DFT results

Calculations on the (110) face of Ge1 Si1 W1 [#107] (11.5 Å thick film) with rSCAN yield a N(E) within ~0.2 eV of EF of 0.555 states/eV per atom.
Calculations on a (111) film of LuH2 (about 14 Å thick, with Br for the outermost H) with DFT-PBEsol yield a N(E) within ~0.2 eV of EF of 0.151 states/eV per atom.
With DFT-PBE, we obtain for the (001) surface of MnP-type NiSi [Pnma] (8.4 Å film) a N(E) within ~0.2 eV of EF of 0.477 states/eV per atom.
Calculations on hexagonal diamond tin with DFT-PBEsol (remark: doubtful) yield a N(E) within ~0.2 eV of EF of 0.050 states/eV per atom.
With DFT (r2SCAN), we obtain for Co1 In2 Ni1 [#123] a N(E) within ~0.2 eV of EF of 0.424 states/eV per atom, a mean carrier speed at the Fermi energy of 6.119 10⁵ m/s, a spin polarization P close to the Fermi level of -19.93 % and a largest atomic spin magnetic moment of 1.196 μB.
With DFT-PBE, we obtain for the (001) face of rutile-type rhodium dioxide (7.8 Å thick film) a N(E) within ~0.2 eV of EF of 0.904 states/eV per atom.
With BLYP, we obtain for a (0001) film of Ag (about 12 Å thick) (remark: doubtful) a N(E) within ~0.2 eV of EF of 0.273 states/eV per atom.
Calculations on a sheet of C2 I2 La1 Y1 [#8] (2L) with WC yield a N(E) within ~0.2 eV of EF of 0.278 states/eV per atom.